We ran GGA-PBEsol on a (100)-oriented NbWMo surface (C2/m, #12) (film thickness 7.8 Å) and found that its density of states within about 0.2 eV of the Fermi level is 0.932 states/eV per atom.

When a (10-10) film of Pd6Sn2Si (about 12 Å thick (on the ordered crystal's own axes), with Pt for the outermost Pd) is calculated with r²SCAN, the density of states within about 0.2 eV of the Fermi level is 0.283 states/eV per atom.

We ran HSE06+D3 on ordered Sn0.5Ge0.5Se2 (P21/m, #11) and found that its lattice constant a is 6.297 Å, its lattice constant b is 3.700 Å, its lattice constant c is 12.80 Å, its density is 5.647 g/cm³, its mean distance to the nearest neighbour is 2.583 Å and its β of the conventional cell is 90.63 °.

We ran HSE on a (100)-oriented Pd4AuIn surface (C2/m, #12) (film thickness 8.4 Å) (remark: doubtful: it includes the strain energy of another functional's geometry) and found that its surface energy is 1.39 J/m2.